According to r2SCAN, Sr2Ca3Zn2 in C2/m has an average volume per atom of 37 Å3/atom.

At the r2SCAN level, As4 Hf1 Sc7 in I-42m shows a calculated band gap E$_{g}$ of 0.0 eV.

At the LDA level, As4 Cu1 Ge3 in Pmn2$_{1}$ shows an average volume per atom of 22 Å3/atom.

According to PBEsol, Pd replacing Nb (PdNb) in WC-type NbN in P-6m2 (1 in 18) has a N(E) within ~0.4 eV of E$_{F}$ of 0.200 states/eV per atom.

At the SG4 level, Ca1 Ni4 Sn2 in I4/mcm shows a N(E) within ~0.4 eV of E$_{F}$ of 0.693 states/eV per atom.

At the HSE06 level, a neutral Ge vacancy (VGe) (next to 1 Ge, 2 Si and 1 Sn) in Ge3 Si4 Sn5 in P1 (24-atom cell, from the pure elements) (remark: doubtful: it includes the strain energy of another functional's geometry) shows an E$_{form}$ of 1.9 eV.

At the PET-OMat-S (machine-learned potential) level, Cr1 Sb1 Se1 in P2$_{1}$3 shows an average volume per atom of 22 Å3/atom.

At the PBEsol level, a (100) film of AuIn3 (about 10 Å thick, with Ag for the outermost In) (remark: doubtful: the cells may differ in a second way, such as a distortion that only some of them made, so their differences needn't come from the stated change) shows a minimum distance d$_{min}$ from a substitution site to any atom in the rest of the slab of 2.722 Å.

At the LDA level, the (010) surface of AuGaSe2 in Pna21 (12.8 Å film) shows an EA of 4.3 eV.

At the r2SCAN level, a neutral Ni vacancy (VNi) (site 4 of 4) in In2 Ni9 Sb1 in P4/mmm (48-atom cell) shows a N(E) within ~0.4 eV of E$_{F}$ of 0.722 states/eV per atom, a spin polarization around the Fermi energy of -31.41 %, a net μ$_{spin}$ per cell of 5.858 Bohr magnetons and a largest local spin magnetic moment μ$_{spin}$ of 0.415 Bohr magnetons.

At the HSE06 level, the (10-11) surface of Cu2 Ir3 in R-3m (9.2 Å film) (remark: doubtful: it includes the strain energy of another functional's geometry) shows a surface energy of 2.6 J m-2.

According to vdW-DF-C09, the (001) surface of CaCrO3 in Pnma (7.8 Å film) (remark: not the ground state) has a net magnetization of 0.4 μ_B/atom.

At the HSE06 level, Co1 Pt2 Si3 in P2$_{1}$/m shows a N(E) within ~0.4 eV of E$_{F}$ of 0.174 states/eV per atom.

At the PET-MAD-S 1.6 (machine-learned potential) level, Al3 Au1 Ir2 Zr3 in P-62m shows a minimum optical phonon frequency ω$_{min}$ at the Γ point (imaginary modes negative) of 93.34 cm-1.

At the r2SCAN+rVV10 level, a neutral Ga interstitial in La2Pt3NiGa4 in P-4m2 (30-atom cell, from the pure elements) shows an E$_{form}$ of 0.7 eV.

According to r2SCAN, Sc4C2SSe in P-6m2 has a cell parameter a of 3.477 Å and a unit-cell parameter c of 12.11 Å.

At the HSE06 level, the (100) surface of Al3 Co1 in P4$_{2}$/mnm (15.5 Å film) shows a N(E) within ~0.2 eV of E$_{F}$ of 0.306 states/eV per atom.

At the DD-r2SCANH level, a neutral Cd vacancy (VCd) (site 3 of 4) in Cd4 Se1 Te4 Zn1 in Cm (30-atom cell) shows a calculated largest energy gap near the Fermi level of 1.229 eV.

According to HSE06, the (001) surface of Ge2 Pt3 Si2 in C2/m (5.0 Å film) (remark: doubtful) has a N(E) within ~0.2 eV of E$_{F}$ of 0.462 states/eV per atom.

At the HSE06 level, Sr substituting for Na in NaAg3ZrSe4 in P-43m (1 in 4) shows a calculated largest energy gap near the Fermi level of 2.033 eV and a calculated HOMO-LUMO energy gap ΔE$_{HL}$ of 0.000 eV.

According to PBEsol, the (100) surface of Al2 Mo1 Ti1 in Imm2 (12.2 Å film) has a N(E) within ~0.2 eV of E$_{F}$ of 0.857 states/eV per atom.

At the PBEsol level, Zn replacing Al (ZnAl) (9-fold site) in Al6 Ir1 La1 in P4/mmm (1 in 24) shows a N(E) within ~0.4 eV of E$_{F}$ of 0.340 states/eV per atom.

At the MS0 level, a neutral W-on-Mo antisite defect (WMo) in Al2 Mo1 W1 in P4mm (32-atom cell) shows a N(E) within ~0.4 eV of E$_{F}$ of 0.497 states/eV per atom.

At the r2SCAN+rVV10 level, Na2AuCoO4 in Amm2 (remark: not the ground state) shows a largest local spin magnetic moment μ$_{spin}$ of 1.619 Bohr magnetons.

At the HSE06 level, the neutral Xe interstitial ($\mathrm{Xe_{i}}$) in Cd1 Mg1 Se1 Te1 in Cc (32-atom cell) shows a displacement d$_{max}$ of the most displaced host atom of 1.864 Å.

At the r2SCAN level, Ge replacing As (GeAs) (site 3 of 4) in Al1 As2 In2 P1 in P3m1 (1 in 16) (remark: doubtful: the moment doesn't fit the electron count, so bands are partly filled on this k-mesh) shows a calculated largest energy gap near the Fermi level of 0.494 eV and a calculated HOMO-LUMO energy gap ΔE$_{HL}$ of 0.000 eV.

According to HSE12, Co3 Ir3 Ta1 W1 in Amm2 has a calculated band gap E$_{g}$ of 0.0 eV.

At the mBEEF level, In1 Ir2 Ti1 in P4/mmm shows a N(E) within ~0.2 eV of E$_{F}$ of 0.354 states/eV per atom and a mean Fermi speed of 6.490 10⁵ m/s.

At the LDA level, the (001) surface of Ag1 Hf1 in P4/nmm (19.6 Å film) shows an E$_{vac}$ − E$_{F}$ of 4.4 eV.

According to PET-OMAD-S (machine-learned potential), In5 Ta1 Ti6 in Cmmm has an average volume per atom of 18 Å3/atom.

At the MACE-MPA-0 (machine-learned potential) level, Hf1 Ir1 Nb2 O8 in Cmmm shows an E$_{form}$ of -2.5 eV atom⁻¹.

According to r2SCAN, the (110) surface of In1 Mg5 Rh4 in P4/mmm (8.8 Å film) has a calculated band gap E$_{g}$ of 0.0 eV.